When orthorhombic CdHg2TeSe2 (Cmc21, No. 36) is calculated with HSE06 + spin-orbit coupling, the smallest principal electron effective mass is 0.040 m_e, the largest eigenvalue of the electron effective-mass tensor is 0.051 m_e, the electron DOS effective mass is 0.040 m_e, the NC (300 K) is 2e+17 per cm³, the effective mass of holes is 0.80 m_e and the minimum hole effective mass over all directions is 0.66 m_e.
We ran HSE06 + spin-orbit coupling on monoclinic SnHgCu2Te3Se (Cm, No. 8) and found that its smallest principal electron effective mass is 0.14 m_e, its largest eigenvalue of the electron effective-mass tensor is 0.21 m_e, its electron DOS effective mass is 0.16 m_e, its NC (300 K) is 1.6e+18 per cm³, its effective mass of holes is 0.40 m_e and its minimum hole effective mass over all directions is 0.27 m_e.
We ran HSE on C6O10N10F2 (P21/c) and found that its smallest principal electron effective mass is 20 m_e, its electron DOS effective mass is 23 m_e, its NC (300 K) is 2.8e+21 per cm³, its effective mass of holes is 40 m_e, its minimum hole effective mass over all directions is 18 m_e and its hole density-of-states effective mass is 19 m_e.
We ran HSE on orthorhombic IrNiO4 (Cmmm, No. 65) and found that its smallest principal electron effective mass is 0.52 m_e, its largest eigenvalue of the electron effective-mass tensor is 9.0 m_e, its electron DOS effective mass is 2.2 m_e, its NC (300 K) is 8.1e+19 per cm³, its effective mass of holes is 1.3 m_e and its minimum hole effective mass over all directions is 0.96 m_e.
When rutile PtO2 (P42/mnm) is calculated with HSE06 + spin-orbit coupling, the smallest principal electron effective mass is 0.29 m_e, the largest eigenvalue of the electron effective-mass tensor is 0.52 m_e, the electron DOS effective mass is 0.35 m_e, the NC (300 K) is 5.1e+18 per cm³, the effective mass of holes is 1.3 m_e and the minimum hole effective mass over all directions is 1.1 m_e.
When monoclinic AuSb2O6 (P21/c, No. 14) is calculated with HSE, the smallest principal electron effective mass is 0.26 m_e, the largest eigenvalue of the electron effective-mass tensor is 0.41 m_e, the electron DOS effective mass is 0.36 m_e, the NC (300 K) is 5.4e+18 per cm³, the effective mass of holes is 2.9 m_e and the minimum hole effective mass over all directions is 1.8 m_e.